HSE06 on r2SCAN geometries gives a Ga atom (bonded to 4 O; 3.80 Å from the defect) at interstitial H (charge -1; as H on metal; nearest metals Ga at 1.6 Å, Ga at 2.5 Å, Zn at 2.7 Å, Ga at 2.8 Å and Zn at 3.0 Å) in gallium zinc oxide (amorphous, 1 Ga per 1 Zn) (remark: such values missed their lab check; a learned potential made the glass; usually not the lowest form at this charge; includes a lasting rearrangement of the glass) a quadrupole coupling C_Q of ⁷¹Ga of 15.7 MHz.